DFT results

defect chalcopyrite zinc gallium selenide by HSE06 with spin-orbit coupling where it matters, at 300 K → HSE06 electron DOS mass 0.17 m₀
orthorhombic Mn2Ni5Ge (space group Pbam), (010) face by DFT-r2SCAN → workfunction 4.63 eV
Fe2Ni9Sb (space group P-3m1), double counting: fixed, bands: r2scan, kelvin: 600 by r2SCAN+DMFT at 600 K with a fixed double counting, paramagnetic, with an assumed rate for phonons → DMFT resistivity at 600 K 123 μΩ·cm
tetragonal Sc2N (space group I41/amd) by DFT-r2SCAN → principal plasma energy ratio ħω_p,mid/ħω_p,max 0.87, solar absorptance of a flat surface 61 %, luminous transmittance in daylight (10 nm film) 45 %, plasmonic figure of merit −ε′/ε″ at 633 nm 0.00, reflectivity R(λ = 633 nm) 33 %, polarised reflectance contrast ΔR at 633 nm 7 points